When the etch step (*O)2Si(OH)2 + HF(g) + NH3(g) → (*O)SiF(OH)2 + *OH + NH3(g) (HF breaking the Si-O back bond, with NH3 as the proton's relay) on hydroxylated α-quartz SiO₂(0001) surface with a geminal silanol density of 9.7 OH/nm² (1.44 nm² supercell) is calculated with r²SCAN+rVV10 (remark: not checked against measurements; a proton is already shared or passed in the adsorbed state), the coadsorption energy of the two molecules before reaction (negative = bound) is -1.43 eV.